According to SCAN, Ta [Im-3m] (at 3 GPa) has a calculated bandgap of 0.0 eV. Experiment gives Ta (Im-3m) at ambient pressure a band gap of 0 eV (a metal, no gap).
At the LDA level, a 2D sheet of tin(II) iodide (on the lattice of PbI2) shows a valence band maximum below the vacuum level of 6.4 eV.
According to GLLB-SC, Sc2Ge2S5 [P-3m1] has a calculated bandgap of 1.6 eV.
At the PBEsol+D3 level, Cu2SbBr [P3m1] (on the lattice of Cu2AsBr) shows a D(E) averaged from about 0.4 eV below to about 0.4 eV above E<sub>F</sub> of 0.343 states/eV per atom.
According to PBE+D3(BJ), CdSiN2 [P-6m2] (on the lattice of ZnSiN2) has a calculated bandgap of 0.0 eV.
According to PET-MAD-S 1.6 (machine-learned potential), Cd2P2O7 [C2/m] has a modulus of rigidity (Hill average) of 44.13 GPa, a Hill-averaged Young's modulus of 117.7 GPa, a Poisson's ratio (Hill) of 0.334, a longitudinal sound speed in the polycrystalline material of 6.051 km s⁻¹, a polycrystalline shear wave velocity of 3.023 km s⁻¹ and a θ<sub>D</sub> from elastic constants of 435.5 K.
According to PBEsol, a 2D sheet of I<sub>2</sub>LaTe<sub>2</sub> has an electron affinity (EA) of 4.6 eV.
According to PBE, NiMnSb [I-4m2] (remark: not the ground state) has a ΔH<sub>f</sub> of -0.2 eV/atom.